* In0.125Al0.875N/Al0.3125Ga0.6875N on In0.125Ga0.875N(0001): HSE06 + SOC conduction-band edge of the second layer above that of the first layer -0.370 eV, calculated Eg(first layer) 4.16 eV, calculated Eg(second layer) 3.56 eV
* AlGaN (Al fraction 0.9375)/GaN heterojunction, (0001) orientation, at the in-plane lattice constant of Al0.6875Ga0.3125N: HSE06 + SOC conduction-band edge of the second layer above that of the first layer -1.27 eV, calculated Eg(first layer) 5.30 eV, calculated Eg(second layer) 3.30 eV
* β-Al0.5In0.5GaO3/β-(Al0.125Ga0.875)2O3 heterojunction, (010) orientation, at the in-plane lattice constant of β-In0.25Ga1.75O3: a dielectric-dependent hybrid + SOC conduction-band edge of the second layer above that of the first layer 0.236 eV, calculated Eg(first layer) 4.69 eV, calculated Eg(second layer) 5.05 eV
* Zn0.125Cd0.875Se/CdSe on Zn0.25Cd0.75Se(001): HSE06 + SOC conduction-band edge of the second layer above that of the first layer -0.0754 eV, valence-band edge of the first layer above that of the second layer -0.00759 eV, calculated Eg(first layer) 1.44 eV, calculated Eg(second layer) 1.35 eV
* In0.5625Ga0.4375As0.5P0.5/InP on InP(110): HSE06 + SOC conduction-band edge of the second layer above that of the first layer 0.161 eV, valence-band edge of the first layer above that of the second layer 0.295 eV, calculated Eg(first layer) 0.928 eV, calculated Eg(second layer) 1.38 eV
* GaAsP (P fraction 0.125)/AlGaAs (Al fraction 0.6875) heterojunction, (001) orientation, at the in-plane lattice constant of GaAs: HSE06 + SOC conduction-band edge of the second layer above that of the first layer 0.188 eV, valence-band edge of the first layer above that of the second layer 0.365 eV, calculated Eg(first layer) 1.40 eV, calculated Eg(second layer) 1.95 eV
* In0.3125Al0.3125Ga0.375As0.5Sb0.5/InAlAs (In fraction 0.875) heterojunction, (001) orientation, at the in-plane lattice constant of InAs: HSE06 + SOC conduction-band edge of the second layer above that of the first layer -0.575 eV, valence-band edge of the first layer above that of the second layer 0.288 eV, calculated Eg(first layer) 0.775 eV, calculated Eg(second layer) 0.487 eV
* Hg0.4375Mg0.5625S0.375Se0.625/Hg0.0625Cd0.375Mg0.5625S0.875Te0.125 on MgSe0.875Te0.125(001): HSE06 + SOC conduction-band edge of the second layer above that of the first layer 0.469 eV, valence-band edge of the first layer above that of the second layer 0.00605 eV, calculated Eg(first layer) 1.71 eV, calculated Eg(second layer) 2.18 eV
* Ba0.5Sr0.5HfO3/Ba0.5Pb0.5HfO3 heterojunction, (001) orientation, at the in-plane lattice constant of SrSnO3: a dielectric-dependent hybrid + SOC (remark: this method failed a lab check: barrier for electrons) conduction-band edge of the second layer above that of the first layer -1.15 eV
* CaZrO3/La0.5Y0.5ScO3 heterojunction, (001) orientation, at the in-plane lattice constant of PrScO3: a dielectric-dependent hybrid + SOC (remark: this method failed a lab check: barrier for electrons) conduction-band edge of the second layer above that of the first layer 0.636 eV
* Zn0.4375Cd0.25Mg0.3125S/ZnSSe (Se fraction 0.8125) heterojunction, (001) orientation, at the in-plane lattice constant of ZnSe: HSE06 + SOC conduction-band edge of the second layer above that of the first layer 0.0363 eV, valence-band edge of the first layer above that of the second layer -0.785 eV, calculated Eg(first layer) 3.15 eV, calculated Eg(second layer) 2.40 eV
* LaSc0.75Lu0.25O3/KNbO3 heterojunction, (001) orientation, at the in-plane lattice constant of KNbO3: a dielectric-dependent hybrid + SOC (remark: this method failed a lab check: barrier for electrons) conduction-band edge of the second layer above that of the first layer -3.38 eV
* GaN/In0.1875Al0.8125N on In0.1875Al0.8125N(10−10): HSE06 + SOC conduction-band edge of the second layer above that of the first layer 0.192 eV, calculated Eg(first layer) 3.29 eV
* InP/ZnMgSe (Zn fraction 0.0625) heterojunction, (110) orientation, at the in-plane lattice constant of ZnSe0.3125Te0.6875: HSE06 + SOC (remark: this method failed a lab check: barrier for electrons) conduction-band edge of the second layer above that of the first layer 0.771 eV
* In0.1875Al0.3125Ga0.5As/In0.5Al0.5As0.625Sb0.375 heterojunction, (001) orientation, at the in-plane lattice constant of InP: HSE06 + SOC conduction-band edge of the second layer above that of the first layer 0.233 eV, valence-band edge of the first layer above that of the second layer -0.333 eV, calculated Eg(first layer) 1.14 eV, calculated Eg(second layer) 1.04 eV
* AlAs/Al0.25Ga0.75As0.5P0.5 heterojunction, (110) orientation, at the in-plane lattice constant of Al0.75Ga0.25As: HSE06 + SOC conduction-band edge of the second layer above that of the first layer 0.172 eV, valence-band edge of the first layer above that of the second layer -0.282 eV, calculated Eg(first layer) 1.99 eV, calculated Eg(second layer) 1.88 eV
* In0.5Ga0.5As/In0.875Ga0.125As0.3125P0.6875 on InP(001): HSE06 + SOC conduction-band edge of the second layer above that of the first layer 0.148 eV, valence-band edge of the first layer above that of the second layer 0.265 eV, calculated Eg(first layer) 0.652 eV, calculated Eg(second layer) 1.06 eV
* AlGaN (Al fraction 0.1875)/AlGaN (Al fraction 0.625) heterojunction, (0001) orientation, at the in-plane lattice constant of Al0.1875Ga0.8125N: HSE06 + SOC conduction-band edge of the second layer above that of the first layer 0.534 eV, calculated Eg(first layer) 3.60 eV, calculated Eg(second layer) 4.40 eV
* Ge/In0.1875Al0.1875Ga0.625As heterojunction, (110) orientation, at the in-plane lattice constant of GaAs: HSE06 + SOC (remark: this method failed a lab check: barrier for electrons) conduction-band edge of the second layer above that of the first layer 0.0710 eV
* ZnTe/CdS heterojunction, (001) orientation, at the in-plane lattice constant of MgSe: HSE06 + SOC conduction-band edge of the second layer above that of the first layer -1.40 eV, valence-band edge of the first layer above that of the second layer 1.43 eV, calculated Eg(first layer) 2.02 eV, calculated Eg(second layer) 2.05 eV
* Hg0.1875Zn0.8125Se/ZnS0.125Se0.75Te0.125 on ZnSe(001): HSE06 + SOC conduction-band edge of the second layer above that of the first layer 0.483 eV, valence-band edge of the first layer above that of the second layer -0.0340 eV, calculated Eg(first layer) 1.66 eV, calculated Eg(second layer) 2.11 eV
* In0.1875Al0.125Ga0.6875As/Al0.375Ga0.625As0.8125P0.1875 heterojunction, (001) orientation, at the in-plane lattice constant of GaAs: HSE06 + SOC conduction-band edge of the second layer above that of the first layer 0.369 eV, valence-band edge of the first layer above that of the second layer 0.286 eV, calculated Eg(first layer) 1.23 eV, calculated Eg(second layer) 1.88 eV
* β-Al0.75Ga1.25O3/β-AlGaO3 on β-Ga2O3(010): a dielectric-dependent hybrid + SOC conduction-band edge of the second layer above that of the first layer 0.318 eV, calculated Eg(first layer) 5.78 eV, calculated Eg(second layer) 6.12 eV
* K0.5Na0.5TaO3/PbHf0.75Ge0.25O3 heterojunction, (001) orientation, at the in-plane lattice constant of PbHf0.75Ge0.25O3: a dielectric-dependent hybrid + SOC (remark: this method failed a lab check: barrier for electrons) conduction-band edge of the second layer above that of the first layer 0.250 eV
* Si0.125Ge0.875/Si0.9375Sn0.0625 on Si0.5Ge0.5(001): HSE06 + SOC conduction-band edge of the second layer above that of the first layer -0.506 eV, valence-band edge of the first layer above that of the second layer 0.589 eV, calculated Eg(first layer) 0.777 eV, calculated Eg(second layer) 0.859 eV
* In0.9375Ga0.0625As0.9375Sb0.0625/In0.875Al0.125As0.75Sb0.25 heterojunction, (001) orientation, at the in-plane lattice constant of InAs: HSE06 + SOC conduction-band edge of the second layer above that of the first layer 0.230 eV, valence-band edge of the first layer above that of the second layer -0.154 eV, calculated Eg(first layer) 0.202 eV, calculated Eg(second layer) 0.277 eV
* Hg0.25Zn0.125Cd0.625S/InP heterojunction, (110) orientation, at the in-plane lattice constant of InP: HSE06 + SOC (remark: this method failed a lab check: barrier for electrons) conduction-band edge of the second layer above that of the first layer 0.416 eV
* InAsSb (Sb fraction 0.8125)/InSb heterojunction, (001) orientation, at the in-plane lattice constant of InSb: HSE06 + SOC (remark: a layer has next to no gap) conduction-band edge of the second layer above that of the first layer 0.224 eV, valence-band edge of the first layer above that of the second layer -0.0174 eV, calculated Eg(first layer) -0.130 eV, calculated Eg(second layer) 0.0771 eV
* Al0.0625Ga0.9375As0.3125P0.6875/Al0.375Ga0.625As0.75P0.25 on In0.125Ga0.875P(110): HSE06 + SOC conduction-band edge of the second layer above that of the first layer -0.248 eV, valence-band edge of the first layer above that of the second layer -0.155 eV, calculated Eg(first layer) 2.05 eV, calculated Eg(second layer) 1.64 eV
* In0.125Ga0.875As/In0.125Al0.8125Ga0.0625As0.75Sb0.25 on GaAs(001): HSE06 + SOC conduction-band edge of the second layer above that of the first layer 0.248 eV, valence-band edge of the first layer above that of the second layer 0.0123 eV, calculated Eg(first layer) 1.09 eV, calculated Eg(second layer) 1.35 eV
* InGaSb (In fraction 0.3125)/AlAsSb (Sb fraction 0.9375) heterojunction, (001) orientation, at the in-plane lattice constant of AlSb: HSE06 + SOC conduction-band edge of the second layer above that of the first layer 0.607 eV, valence-band edge of the first layer above that of the second layer 0.541 eV, calculated Eg(first layer) 0.323 eV, calculated Eg(second layer) 1.47 eV
* Zn0.375Cd0.625Se/Hg0.125Cd0.6875Mg0.1875S0.375Se0.625 on InP(001): HSE06 + SOC conduction-band edge of the second layer above that of the first layer -0.159 eV, valence-band edge of the first layer above that of the second layer 0.200 eV, calculated Eg(first layer) 1.62 eV, calculated Eg(second layer) 1.66 eV